DFT results

With ωB97X-D3(BJ), we obtain for gaseous SnH2Br2 (name: dibromodihydridotin) a zero point energy (ZPE) of 0.433 eV, a lowest harmonic vibrational frequency of 78 1/cm and a highest harmonic frequency ω_max of 2034 1/cm.

Calculations on gaseous Sc(SiH3)Cl2⁻ (doublet, anion of: dichloro(silyl)scandium) with ωB97X-D3(BJ) yield a zero point energy (ZPE) of 0.677 eV, a lowest harmonic vibrational frequency of 20 1/cm and a highest harmonic frequency ω_max of 2097 1/cm.

Calculations on gaseous P(NH2)⁻ (doublet, anion of: amidophosphorus) with ωB97X-D3(BJ) yield a zero point energy (ZPE) of 0.672 eV.

With ωB97X-D3(BJ), we obtain for gaseous Zr(O)H⁺ (singlet, cation of: hydridooxozirconium) a zero point energy (ZPE) of 0.217 eV.

With ωB97X-D3(BJ), we obtain for gaseous ReMe3 (name: trimethylrhenium) a zero point energy (ZPE) of 2.835 eV.

With ωB97X-D3(BJ), we obtain for gaseous BBr3(NCMe)⁺ (doublet, cation of: (acetonitrile)tribromoboron) a zero point energy (ZPE) of 1.477 eV.

Calculations on gaseous TiOF (name: fluorooxotitanium) with ωB97X-D3(BJ) yield a zero point energy (ZPE) of 0.115 eV.

Calculations on gaseous SnOF (name: fluorooxotin) with ωB97X-D3(BJ) yield a zero point energy (ZPE) of 0.083 eV.

Calculations on gaseous IrH2Cl2⁺ (triplet, cation of: dichlorodihydridoiridium) with ωB97X-D3(BJ) yield a zero point energy (ZPE) of 0.507 eV, a lowest harmonic vibrational frequency of 105 1/cm and a highest harmonic frequency ω_max of 2477 1/cm.

With ωB97X-D3(BJ), we obtain for gaseous Si(NHtBu)⁺ (singlet, cation of: (tert-butylamido)silicon) a zero point energy (ZPE) of 3.781 eV.

Calculations on gaseous SbHCl⁺ (singlet, cation of: chlorohydridoantimony) with ωB97X-D3(BJ) yield a zero point energy (ZPE) of 0.198 eV.

Calculations on gaseous C2H4⁺ (doublet, cation of: ethylene) with ωB97X-D3(BJ) yield a zero point energy (ZPE) of 1.337 eV, a lowest harmonic vibrational frequency of 548 1/cm and a highest harmonic frequency ω_max of 3242 1/cm.

Calculations on gaseous B(SiCl3)Cl2⁻ (doublet, anion of: dichloro(trichlorosilyl)borane) with ωB97X-D3(BJ) yield a zero point energy (ZPE) of 0.315 eV, a lowest harmonic vibrational frequency of 22 1/cm and a highest harmonic frequency ω_max of 976 1/cm.

With ωB97X-D3(BJ), we obtain for gaseous WFCl5⁻ (doublet, anion of: pentachlorofluorotungsten) a zero point energy (ZPE) of 0.232 eV, a lowest harmonic vibrational frequency of 84 1/cm and a highest harmonic frequency ω_max of 657 1/cm.

Calculations on gaseous Sb(OEt)⁺ (doublet, cation of: ethoxoantimony) with ωB97X-D3(BJ) yield a zero point energy (ZPE) of 1.911 eV.

With ωB97X-D3(BJ), we obtain for gaseous P(vinyl)2⁺ (singlet, cation of: divinylphosphorus) a zero point energy (ZPE) of 2.368 eV.